{"formula": "ordered Ba0.25Sr0.75ClF", "sg": "I4mm, no. 107", "xc": "DFT-r2SCAN", "density [g/cm3]": 3.744, "average nearest-neighbor distance [Å]": 2.729, "a [Å]": 6.546, "c lattice constant [Å]": 12.79, "average distance from the F site to its 10 nearest neighbors [Å]": 3.010}